| crystal | symmetry | case | theory | remark | surface energy σ [J/m^2] |
|---|---|---|---|---|---|
| MnCuGa | P63/mmc | (11-20) surface, 8.2 Å film | hybrid DFT (HSE06) | doubtful: it includes the strain energy of another functional's geometry | 1.19 |
| Zr5C2N3 | I4/mmm, tetragonal | (110) facet, 9.2 Å film | DFT (LDA) | doubtful: it includes the strain energy of another functional's geometry | 1.82 |
| Ag2In | Pnma, orthorhombic | (010) facet, 8.4 Å film | DFT (r2SCAN) | - | 0.82 |
| HfMoN2 | Pnma | (010) surface, 4.5 Å film | PET-OMAD-S (machine-learned potential) | - | 2.27 |
| SrCa2Cu9 | C2/m, monoclinic | (100) facet, 4.2 Å film | PET-MAD-S 1.6 (machine-learned potential) | - | 1.06 |
| ScPd5Ag2 | I4/mmm, tetragonal | (100) facet, 4.0 Å film | WC | doubtful: it includes the strain energy of another functional's geometry | 1.72 |
| ScAsSe | Pnma, orthorhombic | (001) facet, 9.0 Å film | r2SCAN+D3(BJ)-ATM | - | 0.85 |
| rock-salt SnAs | Fm-3m | (110) surface, 12.1 Å film | r2SCAN+rVV10 | doubtful: it includes the strain energy of another functional's geometry | 0.70 |
| WZnAl2 | I-4m2, tetragonal | (100) facet, 9.2 Å film | hybrid DFT (HSE06) | doubtful: it includes the strain energy of another functional's geometry | 2.45 |
| Pb4SnTe5 | Immm | (100) surface, 9.1 Å film | r2SCAN+SOC | doubtful: it includes the strain energy of another functional's geometry | 0.20 |
| In2AlF6 | C2/m, monoclinic | (010) facet, 3.6 Å film | r2SCAN+D4 | - | 0.39 |
| RhPt5Pd4 | P4/mmm, tetragonal | (110) facet, 5.8 Å film | vdW-DF-C09 | doubtful: it includes the strain energy of another functional's geometry | 2.53 |
| CdZn2S3 | Imm2, orthorhombic | (100) facet, 3.9 Å film | DFT (r2SCAN) | - | 0.41 |
| Mg4Pd2Ag3 | P-3m1, trigonal | (10-10) facet, 15.6 Å film | MS1 | doubtful: it includes the strain energy of another functional's geometry | 1.21 |
| CuAu2Te4 | C2/m, monoclinic | (110) facet, 7.9 Å film | DFT (r2SCAN) | doubtful: it includes the strain energy of another functional's geometry | 0.16 |
| YCoSi | P4/nmm, tetragonal | (100) facet, 3.9 Å film | DFT (r2SCAN) | - | 1.80 |
| V3W | Cmcm, orthorhombic | (001) facet, 4.3 Å film | DFT (PBEsol) | - | 2.97 |
| Co2Pt5Ni3 | C2/m, monoclinic | (100) facet, 8.1 Å film | PET-OMat-S (machine-learned potential) | - | 2.35 |
| Y5SnS4 | I4/m, tetragonal | (110) facet, 12.5 Å film | DFT (r2SCAN) | - | 0.94 |
| MgZn4S4Te | R3m | (11-20) surface, 7.9 Å film | r2SCAN+rVV10+SOC | doubtful: it includes the strain energy of another functional's geometry | 0.49 |
| Pb3SnS4 | P2_1/m, monoclinic | (010) facet, 8.3 Å film | SCAN+rVV10 | doubtful: it includes the strain energy of another functional's geometry | 0.31 |
| Ta3C2 | R-3c | (0001) surface, 9.9 Å film | DFT (PBEsol) | - | 3.80 |
| Zr3Ir | I-42m, tetragonal | (101) facet, 12.5 Å film | hybrid DFT (HSE06) | doubtful: it includes the strain energy of another functional's geometry | 1.85 |
| Sr2FeTaO6 | P2_1/c, monoclinic | (010) facet, 8.4 Å film | r2SCAN+rVV10 | not the ground state; doubtful: it includes the strain energy of another functional's geometry | 1.54 |
| AgHg2BSe4 | I-4 | (100) surface, 11.5 Å film | PET-OMat-S+D3(BJ) (machine-learned potential) | - | 0.58 |
| TiCuGeSi | P4/nmm, tetragonal | (100) facet, 3.6 Å film | DFT (LDA) | doubtful: it includes the strain energy of another functional's geometry | 1.74 |
| NbNi3 | P63/mmc | (0001) surface, 6.4 Å film | DFT (r2SCAN) | - | 2.31 |
| CrPtNi3 | C2/m | (010) surface, 3.6 Å film | DFT (r2SCAN) | - | 2.58 |
| Li4CuNCl2 | Immm, orthorhombic | (100) facet, 5.4 Å film | r2SCAN+D3(BJ) | - | 1.14 |
| ZrRhZnIn | F-43m, cubic | (110) facet, 6.9 Å film | SevenNet-l3i5 (machine-learned potential) | - | 0.81 |
| NbNi2 | I4/mmm, tetragonal | (001) facet, 7.8 Å film | DFT (r2SCAN) | - | 2.64 |
| Sr5Se4Te | I4/m, tetragonal | (100) facet, 5.0 Å film | PBEsol+D3(BJ) | doubtful: it includes the strain energy of another functional's geometry | 0.80 |